Computed values

At the HSE06-D3(BJ)//r²SCAN+rVV10 level, the reaction Si-H* + Hf(NEtMe)4 → Si-Hf(NEtMe)3* + HNEtMe (ligand exchange on a hydrogen-ended surface) on H-passivated Si(100)-(2×1), each dimer atom bonded to one H (in-plane supercell area 1.18 nm²) (remark: not checked against measurements; a lower path may exist) shows an E_a,overall incl. desorption (largest energy increase from any state to a later one) of 0.66 eV.
According to RPBE//r²SCAN+rVV10, the etch step (*O)3SiF + HCl(g) + H2O(g) → (*O)2SiClF + *OH + H2O(g) (HCl breaking the Si-O back bond, with H2O as the proton's relay) on α-cristobalite SiO2(101) with 4.9 single silanols per nm² (1.63 nm² cell) (remark: r2SCAN+rVV10 missed its lab check on barriers; a better way to the gas may need less; a lower adsorbed state, with the proton already passed, may exist) has an effective activation energy E_a,eff (largest rise from any state to any subsequent state, desorption included) of 2.05 eV.
At the ωB97M-V//r²SCAN+rVV10 level, the etch step *Hf + *NH2 + HF(g) + NH3(g) → *Hf-F + NH3(g) + NH3(g) (HF turning NH2 into NH3, with NH3 as the proton's relay) on aminated monoclinic-phase HfO₂(001) whose surface holds 3.8 bridging NH₂ and 3.8 bridging OH per nm² (1.06 nm² slab cell) (remark: not checked against measurements; a better way to the gas may need less; a lower path may exist; the surface is metastable, as it has a lower form) shows an E_a,overall (largest rise from any state to a later one, incl. desorption) of 1.70 eV.